strontium tin telluride (SrSn5Te7) (Cmcm) was studied in r2SCAN+rVV10, where its calculated bandgap energy equals 0.0 eV.